Computed values

monoclinic SnSSe (Cm, no. 8) by PBEsol+D3 (remark: doubtful: it includes the strain energy of another functional's geometry) → energy relative to the Cm order with 50% unlike pairs 4.728 meV/atom
BC8 silicon, at 3 GPa by EDIP (force field) (remark: without LO-TO splitting) → highest zone-center phonon 550 cm⁻¹; vs experimental value: Si (Fd-3m) at ambient pressure: highest zone-centre phonon = 520 cm⁻¹ (Raman scattering)
monoclinic ordered Hf₀.₅Ti₀.₅Se₂ (C2/m, no. 12) by PBE+D3(BJ) → density of states within about 0.2 eV of the Fermi level 0.206 states/eV per atom
monoclinic B₃AlP₂As₂ (Cm, no. 8) by PET-OMat-S (machine-learned potential) → formation energy -0.1 eV per atom
ScBN2 (R3) by PBE+D3(BJ) → density 2.983 g/cm³, mean distance to the nearest neighbour 1.612 Å, lattice constant a 4.963 Å, lattice constant c 19.68 Å, mean distance from the Sc site to its 3 nearest neighbours 2.044 Å
tetragonal La₂RuAlO₆ (P4/mmm, no. 123), at 7.5 GPa by PET-OMat-S (machine-learned potential) → volume 11 Å³ per atom
GeSi2O6 (C222), on the lattice of SnSi2O6 by vdW-DF-cx → computed band gap 3.6 eV
trigonal GaAl₂PAs₂ (P3m1, no. 156), -3.6% biaxial strain in the (0001) plane by DFT-PBEsol → strain normal to the (0001) plane 1.962 %